According to DFT-r2SCAN, a Zn dopant on an Al site (Zn<sub>Al</sub>) (site 2 of 5) in In<sub>3</sub>Al<sub>5</sub>PAs<sub>7</sub> [Cm, #8] (substitution level 1/15) has a length of lattice vector a of 7.085 Å, a cell length b of 4.094 Å, a lattice parameter c of 27.12 Å, a doped-site bond distance d<sub>avg</sub>, averaged over the 4 nearest neighbours of 2.478 Å and a ΔV<sub>atom</sub>/V<sub>atom</sub> of -0.252 %.
At the DFT-HSE06 level, a Se dopant on an O site (Se<sub>O</sub>) in CaAu<sub>2</sub>O<sub>4</sub> [I4<sub>1</sub>/a, #88] (substitution level 1/16) shows a length of lattice vector a of 6.138 Å, a lattice parameter c of 10.23 Å, a doped-site bond distance d<sub>avg</sub>, averaged over the 2 nearest neighbours of 2.348 Å and a ΔV<sub>atom</sub>/V<sub>atom</sub> of 5.670 %.
According to DFT-HSE06, an As dopant on a Se site (As<sub>Se</sub>) in MgSe [P4<sub>2</sub>/mnm, #136] (substitution level 1/16) has a length of lattice vector a of 7.179 Å, a lattice parameter c of 4.290 Å, a doped-site bond distance d<sub>avg</sub>, averaged over the 4 nearest neighbours of 2.648 Å and a ΔV<sub>atom</sub>/V<sub>atom</sub> of 0.345 %.
According to DFT-r2SCAN, a Cl dopant on a Te site (Cl<sub>Te</sub>) in Sc<sub>7</sub>Te [Cmcm, #63] (substitution level 1/4) has a length of lattice vector a of 3.582 Å, a cell length b of 11.59 Å, a lattice parameter c of 18.55 Å, a doped-site bond distance d<sub>avg</sub>, averaged over the 11 nearest neighbours of 3.105 Å and a ΔV<sub>atom</sub>/V<sub>atom</sub> of -1.317 %.
At the r²SCAN+rVV10 level, a Re dopant on a Ga site (Re<sub>Ga</sub>) (site 2 of 2) in 3R-GaSe (7.14% Re-doped) shows a length of lattice vector a of 3.760 Å, a lattice parameter c of 24.01 Å, a doped-site bond distance d<sub>avg</sub>, averaged over the 4 nearest neighbours of 2.403 Å and a ΔV<sub>atom</sub>/V<sub>atom</sub> of -0.091 %.
According to DFT-r2SCAN, Ba<sub>7</sub>Bi<sub>3</sub>O<sub>2</sub> [I4/mmm, #139] has a length of lattice vector a of 5.368 Å and a lattice parameter c of 29.64 Å.
At the DFT-r2SCAN level, As substituting for Si in Zr3SiC [Cmcm] (16.7% As) shows a length of lattice vector a of 3.505 Å, a cell length b of 11.19 Å, a lattice parameter c of 8.805 Å, a doped-site bond distance d<sub>avg</sub>, averaged over the 8 nearest neighbours of 2.846 Å and a ΔV<sub>atom</sub>/V<sub>atom</sub> of -0.012 %.
According to DFT-r2SCAN, a Ge dopant on a Si site (Ge<sub>Si</sub>) in orthorhombic Pt<sub>3</sub>Si (substitution level 1/8) has a length of lattice vector a of 5.659 Å, a cell length b of 7.596 Å, a lattice parameter c of 5.554 Å, a doped-site bond distance d<sub>avg</sub>, averaged over the 6 nearest neighbours of 2.495 Å and a ΔV<sub>atom</sub>/V<sub>atom</sub> of 0.558 %.
According to DFT-r2SCAN, an Al dopant on a Zn site (Al<sub>Zn</sub>) in ZnInSn [F-43m, #216] (substitution level 1/8) has a length of lattice vector a of 6.634 Å, a doped-site bond distance d<sub>avg</sub>, averaged over the 8 nearest neighbours of 2.896 Å and a ΔV<sub>atom</sub>/V<sub>atom</sub> of 0.877 %.
At the r²SCAN+D3(BJ) level, Hf<sub>2</sub>ZrS<sub>4</sub>Se<sub>2</sub> [P3m1, #156] shows a length of lattice vector a of 3.683 Å and a lattice parameter c of 17.95 Å.
At the DFT-r2SCAN level, a Pb dopant on an In site (Pb<sub>In</sub>) (site 2 of 2) in Sc<sub>9</sub>In<sub>3</sub>N<sub>2</sub> [P-3m1, #164] (substitution level 1/6) shows a length of lattice vector a of 6.352 Å, a lattice parameter c of 7.797 Å, a doped-site bond distance d<sub>avg</sub>, averaged over the 12 nearest neighbours of 3.190 Å and a ΔV<sub>atom</sub>/V<sub>atom</sub> of 0.221 %.
According to DFT-PBEsol, a Nb dopant on a Fe site (Nb<sub>Fe</sub>) (8-fold site) in xifengite (Fe<sub>5</sub>Si<sub>3</sub>) (substitution level 1/20) has a length of lattice vector a of 6.663 Å, a lattice parameter c of 4.705 Å, a doped-site bond distance d<sub>avg</sub>, averaged over the 8 nearest neighbours of 2.479 Å and a ΔV<sub>atom</sub>/V<sub>atom</sub> of 3.412 %.
At the DFT-PBEsol level, FeCr2O4 [Cmcm] shows a length of lattice vector a of 2.862 Å, a cell length b of 9.244 Å and a lattice parameter c of 9.699 Å.
According to DFT-r2SCAN, a Mn dopant on a Cu site (Mn<sub>Cu</sub>) in TaCuAl<sub>6</sub> [P4/mmm, #123] (substitution level 1/4) has a length of lattice vector a of 3.869 Å, a lattice parameter c of 8.033 Å, a doped-site bond distance d<sub>avg</sub>, averaged over the 12 nearest neighbours of 2.676 Å and a ΔV<sub>atom</sub>/V<sub>atom</sub> of -1.220 %.
At the DFT-r2SCAN level, a Ga dopant on a Zn site (Ga<sub>Zn</sub>) in Zn<sub>4</sub>P<sub>6</sub>N<sub>12</sub>O [I-43m, #217] (substitution level 1/8) shows a length of lattice vector a of 8.049 Å, a doped-site bond distance d<sub>avg</sub>, averaged over the 4 nearest neighbours of 2.163 Å and a ΔV<sub>atom</sub>/V<sub>atom</sub> of 0.961 %.
According to DFT-r2SCAN, Ba2SiTe4 [P21/m] has a length of lattice vector a of 7.605 Å, a cell length b of 7.677 Å and a lattice parameter c of 9.672 Å.